SiO$_2$ (amorphous, densified), one HF molecule, at the transition state in the bottleneck of one simulation cell, within a ring of 10 Si and 10 O, centered 1.78 Å from the nearest atom of the unperturbed glass, shortest contact H···O 1.57 Å / r2SCAN+rVV10 (remark: the glass is a bond-switching model) / highest harmonic normal-mode frequency of the gas species with the glass network fixed: 3350 cm-1 / 2nd highest harmonic frequency from the guest-only partial Hessian: 950 cm-1 / 3rd highest harmonic normal-mode frequency of the gas species with the glass network fixed: 680 cm-1 / 4th highest guest harmonic frequency in the frozen-host approximation: 350 cm-1 / 5th highest guest harmonic frequency in the frozen-host approximation: 230 cm-1